First-principles data

Compound & Case & Theory & Remark & Initial-state chemical shift of the O 1s binding energy from its mean in the defect-free film [eV] & Initial-state O 1s core-level binding energy shift relative to the same atom in the defect-free structure [eV] \\
\hline
amorphous InGaZnO$_{4}$ (a-InGaZnO$_{4}$) & O atom (bonded to 1 In, 1 Ga and 1 Zn; 2.82 Å from the defect) at an O vacancy (charge +2; the missing O was bonded to 2 In and 1 Ga; nearest metals In at 2.3 Å, In at 2.5 Å, Ga at 3.0 Å, In at 3.2 Å and Ga at 3.4 Å) & r2SCAN & not checked against measurements; a learned potential made the glass; without the cell's charged background, about 0.2 eV higher per unit of positive charge; with the core hole its sign may differ & -0.06 & 0.13 \\